We ran RPBE at r2SCAN's lattice on a complex of a Li interstitial and a substitutional B dopant in diamond cubic Si (#227) (charge 0, C3v symmetry, local vibrational mode: the highest of 2, mainly a stretch of Si-B) and found that its harmonic wavenumber for a supercell of 64 lattice sites with single-k-point sampling is 638 cm-1.